{"formula": "Na2BrCl", "sg": "P4/nmm", "case": "4 + 4 superlattice", "xc": "DFT (r2SCAN)", "volume [Å3/atom]": 24.0}
{"formula": "rhombohedral Pb₂Ge₂STe₃", "sg": "#160", "xc": "DFT (PBEsol)", "remark": "without LO-TO splitting", "highest-frequency Γ mode without LO–TO splitting [cm-1]": 197}
{"formula": "tetragonal Na₂MoOBr₅", "sg": "#107", "xc": "DFT (r2SCAN)", "remark": "not the ground state; doubtful: it relaxed to a cell whose proportions differ from the given one's by over 8%", "directionally averaged hole effective mass (harmonic mean) [m_e]": 1.973, "max. atomic spin moment m_s [Bohr magnetons]": 0.486}
{"formula": "monoclinic PbSi₇", "sg": "#8", "xc": "DFT (PBEsol)", "frequency of the lowest Γ-point optical mode (negative values denote imaginary frequencies) [cm-1]": 41.49}
{"formula": "Ti3HfCN3", "sg": "P4/mmm", "xc": "r2SCAN+SOC", "volume [Å3/atom]": 10.3}
{"formula": "TaV2MoSe6", "sg": "R3", "case": "at 5 GPa", "xc": "PBEsol+DMFT", "largest screened d-shell local moment in the paramagnetic phase [Bohr magnetons]": 2.607, "largest instantaneous d-shell magnetic moment [Bohr magnetons]": 2.902}
{"formula": "tetragonal Ta₈Ga", "sg": "#139", "xc": "DFT (r2SCAN)", "remark": "without LO-TO splitting", "highest-frequency Γ mode without LO–TO splitting [cm-1]": 188}
{"formula": "tetragonal FeSi₂", "xc": "GAM", "near-Fermi-level density of states (DOS, window half-width ≈ 0.4 eV) [states/eV per atom]": 0.375}